Computed values

LiHgPO4 (P-421m); r2SCAN (remark: signs depend on the cell's orientation); r41^ion 1.63 pm/V; r63^ion 0.27 pm/V
hexagonal SZn (P63mc); r2SCAN (remark: signs depend on the cell's orientation); r33^ion -0.52 pm/V; r13^ion 0.27 pm/V; r51^ion 0.27 pm/V
La5GaSe8 (I-4); r²SCAN and r²SCAN+rVV10 (remark: signs depend on the cell's orientation); r63^ion -0.61 pm/V; r13^ion 0.98 pm/V; r41^ion 0.11 pm/V; r51^ion 0.16 pm/V
BeZnSn2As4 (I-4); r2SCAN (remark: signs depend on the cell's orientation); r63^ion 0.57 pm/V; r41^ion 0.81 pm/V; r51^ion 0.06 pm/V; r13^ion -0.06 pm/V
orthorhombic AlLu3O6 (Cmc21); r2SCAN (remark: signs depend on the cell's orientation); r33^ion 0.89 pm/V; r23^ion -0.84 pm/V; r51^ion -0.62 pm/V; r13^ion -0.13 pm/V; r42^ion -0.15 pm/V
rhombohedral InS (R3m); r2SCAN (remark: signs depend on the cell's orientation); r33^ion 16.9 pm/V; r22^ion -5.50 pm/V; r51^ion 1.51 pm/V; r13^ion -2.66 pm/V
tetragonal ordered Ga0.5Al0.5Sb (P-4m2); r²SCAN and r²SCAN+rVV10 (remark: signs depend on the cell's orientation); r51^ion -0.79 pm/V; r13^ion -0.80 pm/V
hexagonal AgAl2CuO4 (P-6m2); r2SCAN (remark: signs depend on the cell's orientation); r22^ion 0.09 pm/V
Cu3NbTe2Se2 (Cmm2); r²SCAN and r²SCAN+rVV10 (remark: signs depend on the cell's orientation); r51^ion 0.12 pm/V; r13^ion 0.44 pm/V; r33^ion -0.29 pm/V; r23^ion -0.14 pm/V; r42^ion -0.31 pm/V
tetragonal AgAl3As2Te2 (P-4m2); r²SCAN and r²SCAN+rVV10 (remark: signs depend on the cell's orientation); r51^ion 0.12 pm/V; r13^ion 0.23 pm/V
Zn2GaPN4 (I-4); r2SCAN (remark: signs depend on the cell's orientation); r41^ion 0.12 pm/V; r63^ion 0.13 pm/V; r51^ion -0.03 pm/V; r13^ion -0.04 pm/V
monoclinic ordered Mg0.5Cd0.5Se (Cm); r²SCAN and r²SCAN+rVV10 (remark: signs depend on the cell's orientation); r11^ion 0.51 pm/V; r42^ion -0.46 pm/V; r23^ion -0.40 pm/V; r31^ion -0.16 pm/V; r53^ion -0.10 pm/V; r62^ion -0.16 pm/V
wurtsalt N2ZnZr (P3m1); r2SCAN (remark: signs depend on the cell's orientation); r22^ion 1.61 pm/V; r51^ion 2.12 pm/V; r13^ion -0.40 pm/V; r33^ion 1.20 pm/V
tetragonal AgCd2GaTe4 (I-42m); r²SCAN and r²SCAN+rVV10 (remark: signs depend on the cell's orientation); r41^ion 0.73 pm/V; r63^ion 0.31 pm/V
lithium formate monohydrate (CH3LiO3); r²SCAN and r²SCAN+rVV10 (remark: signs depend on the cell's orientation); r13^ion -1.19 pm/V; r42^ion -1.40 pm/V; r33^ion 0.72 pm/V; r51^ion -0.37 pm/V; r23^ion 0.32 pm/V
GaVO4 (Pnc2); r2SCAN (remark: signs depend on the cell's orientation); r42^ion 9.95 pm/V; r33^ion 5.50 pm/V; r51^ion 4.17 pm/V; r23^ion 3.47 pm/V; r13^ion 2.54 pm/V
tetragonal Li8N2Te (I41md); r2SCAN (remark: signs depend on the cell's orientation); r13^ion 0.32 pm/V; r33^ion 0.40 pm/V; r51^ion -0.05 pm/V
monoclinic Cl3O7Pr3Si2 (P21); r2SCAN (remark: signs depend on the cell's orientation); r41^ion 0.78 pm/V; r32^ion -0.82 pm/V; r63^ion 0.60 pm/V; r52^ion 0.47 pm/V; r43^ion -0.58 pm/V; r22^ion -0.99 pm/V
hexagonal O11SrTa4 (P6322); r2SCAN (remark: signs depend on the cell's orientation); r41^ion -0.84 pm/V
monoclinic HO3PSn (Cc); r²SCAN and r²SCAN+rVV10 (remark: signs depend on the cell's orientation); r53^ion 2.47 pm/V; r33^ion 3.10 pm/V; r51^ion 1.96 pm/V; r31^ion 1.74 pm/V; r11^ion 2.57 pm/V; r13^ion 1.35 pm/V
MgSnP2 (I-42d); r2SCAN (remark: signs depend on the cell's orientation); r63^ion 0.65 pm/V; r41^ion 0.54 pm/V
rhombohedral GaInMg3O6 (R3m); r2SCAN (remark: signs depend on the cell's orientation); r33^ion 1.22 pm/V; r22^ion 0.10 pm/V; r51^ion -0.10 pm/V; r13^ion 0.13 pm/V
orthorhombic Cd2S3Zn (Imm2); r2SCAN (remark: signs depend on the cell's orientation); r42^ion 0.93 pm/V; r51^ion -1.09 pm/V; r23^ion 0.86 pm/V; r13^ion -0.82 pm/V; r33^ion 0.05 pm/V
monoclinic GaLaSe2 (Cm); r²SCAN and r²SCAN+rVV10 (remark: signs depend on the cell's orientation); r33^ion 3.83 pm/V; r23^ion -0.97 pm/V; r13^ion -1.15 pm/V; r21^ion -1.07 pm/V; r11^ion -0.71 pm/V; r31^ion -0.49 pm/V
orthorhombic O2Rb2Sn (P212121); r2SCAN (remark: signs depend on the cell's orientation); r63^ion -0.06 pm/V; r41^ion 0.94 pm/V; r52^ion 0.55 pm/V
LaMoO4Br (Pc); r2SCAN (remark: signs depend on the cell's orientation); r42^ion 2.21 pm/V; r33^ion 1.68 pm/V; r23^ion 0.49 pm/V; r13^ion -0.57 pm/V; r62^ion -0.05 pm/V; r21^ion -0.04 pm/V
cubic CsClO4 (F-43m); r2SCAN (remark: signs depend on the cell's orientation); r41^ion -0.05 pm/V
rhombohedral Ag3S3SeV (R3m); r²SCAN and r²SCAN+rVV10 (remark: signs depend on the cell's orientation); r33^ion -0.01 pm/V; r13^ion 0.03 pm/V; r22^ion -0.02 pm/V; r51^ion -0.24 pm/V
CaAs2S4 (P1); r²SCAN and r²SCAN+rVV10 (remark: signs depend on the cell's orientation); r11^ion 14.2 pm/V; r33^ion -10.6 pm/V; r13^ion 10.1 pm/V; r31^ion -6.92 pm/V; r23^ion -6.91 pm/V; r22^ion 2.70 pm/V
triclinic AgInS5Zn3 (P1); r2SCAN (remark: signs depend on the cell's orientation); r11^ion -0.97 pm/V; r31^ion 0.65 pm/V; r53^ion 0.55 pm/V; r21^ion 0.63 pm/V; r62^ion 0.51 pm/V; r13^ion -0.04 pm/V
Ag2ZnGeS4 (Pmn21); r2SCAN (remark: signs depend on the cell's orientation); r33^ion -1.17 pm/V; r23^ion 0.98 pm/V; r42^ion 0.43 pm/V; r51^ion 1.11 pm/V; r13^ion 0.51 pm/V
wurtzite GaN (P63mc); r2SCAN (remark: signs depend on the cell's orientation); r33^ion 1.03 pm/V; r13^ion -0.63 pm/V; r51^ion -0.35 pm/V